{"compound": "hydrogen-terminated Si(111) surface", "system": "neutral Te atom on Si's site, 1.15 nm² slab cell", "method": "rev-vdW-DF2//r²SCAN+rVV10", "remark": "r2SCAN+rVV10 missed its lab check; includes a rearrangement of the surface", "segregation energy from the eighth atomic layer to the second atomic layer (negative if favourable) [eV]": -0.48, "segregation energy from the eighth atomic layer to the third atomic layer (negative if favourable) [eV]": -0.16}